Computed values

In3AlGaPAs4 (C2) / HSE12 (remark: doubtful: it includes the strain energy of another functional's geometry) / mixing energy relative to In3Al2PAs4 and In3Ga2PAs4 in the Imm2 structure 0.311 meV/atom